Computed values

Formula	Space group	System	Method	Remark	Result
TiZnIn2	P4/mmm	using the ScZnIn2 cell parameters	r2SCAN+rVV10	-	density of states within about 0.2 eV of the Fermi level 0.359 states/eV per atom
Sr3ZnO	Pm-3m	-	r2SCAN-L	-	density of states within about 0.2 eV of the Fermi level 0.896 states/eV per atom
hcp Pd	P63/mmc	-	LDA	-	density of states within about 0.2 eV of the Fermi level 2.274 states/eV per atom; mean Fermi velocity 2.633 10⁵ m/s
Sr4AsBiO	I4mm	-	r2SCAN-L	-	volume 29.8 Å³/atom
Ga4Al2N3P3	P3m1	-	HISS	-	calculated smallest direct gap 0.561 eV; hole mass (harmonic mean over directions) 0.325 m_e
HfZrSSe2Te	P1	-	LDA	doubtful: it includes the strain energy of another functional's geometry	formation energy -1.28 eV/atom
H4MgCdO4	P1	-	r2SCAN	-	static dielectric constant 7.0
Mg2Si2P3As	C2	-	HSE06	-	calculated smallest direct gap 1.949 eV